Calculated properties

Calculations on an O atom (bonded to 3 Ga at 1.83 to 2.02 Å) in amorphous phase of In-Ga-Zn-O with 1:3:2 cation stoichiometry (defect-free, melt-quenched sample 6) with r2SCAN (remark: such values missed their lab check; a learned potential made the glass) yield a ¹⁷O quadrupole coupling constant (C_Q) of 3.29 MHz and a η (EFG) of 0.36.